When LiYSiO4 [Pnma] is calculated with r2SCAN shifted to the HSE06 gap, the index of refraction along a at a wavelength of 589 nm is 1.73, the real part of the refractive index for E ∥ b at 589 nm is 1.71 and the nc(589 nm) is 1.70.
We ran DFT-r2SCAN on Mg3MnCo8 [R3m] (remark: metallic, and in good metals electrons carry most of the heat) and found that its ratio of bulk modulus to shear modulus is 2.19, its longitudinal speed of sound is 5.82 km s⁻¹, its transverse sound velocity is 3.10 km s⁻¹, its average acoustic velocity is 3.46 km s⁻¹, its T_Debye is 439 K and its minimal lattice thermal conductivity (k_min) is 1.2 W/(m K).
We ran DFT-r2SCAN on BaC2O4·H2O [C2/m] and found that its ∂Eg/∂p is -24.0 meV/GPa, its calculated band-gap deformation potential dE_g/d ln V is 1.02 eV, its calculated dE_g^dir/d ln V is 0.55 eV and its bulk modulus under hydrostatic loading is 42.3 GPa.
When RbUOsO6 [Imma] is calculated with DFT-r2SCAN, the magnetization M is 0.0 μB/atom.
We ran DFT-r2SCAN on SrCu3O4 [Cmmm] and found that its hole eff. mass (a direction) is 0.59 mₑ and its hole effective mass along the b axis is 0.86 mₑ.
When DyIrIn [P-62m] is calculated with DFT-r2SCAN, the bulk modulus is 122 GPa.
We ran r2SCAN+rVV10 on C13H9NO4 [P-1] and found that its occupation n_2p per C atom is 2.6, its mean energy of the filled carbon 2p states measured from the valence band edge is -5.79 eV, its occupation n_1s per H atom is 0.7, its mean energy of the filled hydrogen 1s states measured from the valence band edge is -6.49 eV, its occupation n_2p per O atom is 4.2 and its mean energy of the filled oxygen 2p states measured from the valence band edge is -5.17 eV.
When La5Si2 [C2/c] is calculated with DFT-r2SCAN, the magnetization M is 0.2 μB/atom.
When ScPd [Pnma] is calculated with DFT-r2SCAN, the plasma frequency is 3.45 eV, the Fermi velocity vF (rms) is 3.84 ×10⁵ m/s, the bulk resistivity × electron mean free path is 17.1 ×10⁻¹⁶ Ω m², the ħω_p,min is 2.83 eV, the plasma frequency along the direction where it is highest is 4.01 eV and the ρ × λ (best axis) is 12.7 ×10⁻¹⁶ Ω m².
When La2Ru2Si2C [C2/m] is calculated with DFT-r2SCAN, the volume per atom is 19 A^3/atom.
When CuAgZn2 [P4/mmm] is calculated with DFT-r2SCAN, the L* is 84, the colour parameter a* is 2, the CIE b* is 4 and the C* (CIELAB color) is 4.
When HgGaPaO5 [C2/c] is calculated with DFT-r2SCAN, the occupation n_5d per Hg atom is 9.8, the mean energy of the filled mercury 5d states measured from the valence band edge is -5.20 eV, the occupation n_4s per Ga atom is 0.5, the mean energy of the filled gallium 4s states measured from the valence band edge is -5.77 eV, the occupation n_4p per Ga atom is 0.7 and the mean energy of the filled gallium 4p states measured from the valence band edge is -3.02 eV.
When Pd2CuIn [Pmmn] is calculated with DFT-r2SCAN, the Bader partial charge averaged over Pd sites is -0.45 e, the Bader partial charge averaged over Cu sites is 0.16 e and the Bader partial charge averaged over In sites is 0.74 e.
We ran DFT-r2SCAN on La3FeGa3Ge2 [P-62m] and found that its mean La Bader volume is 22.7 Å3, its mean Fe Bader volume is 17.1 Å3, its mean Ga Bader volume is 20.9 Å3 and its mean Ge Bader volume is 27.0 Å3.
We ran r2SCAN shifted to the HSE06 gap on Cr2Se3 [R-3c] and found that its refractive index n (λ → ∞) is 3.75, its ion-clamped dielectric constant is 14.0, its index of refraction n for 589 nm light is 3.54, its Δn(λ → ∞) is 0.055, its optical anisotropy Δn (589 nm) is 0.188 and its direct absorption onset at α = 1 μm⁻¹ is 0.92 eV.
We ran DFT-r2SCAN on LaPtAu [Pmma] and found that its calculated Eg (with SOC) is 0.00 eV.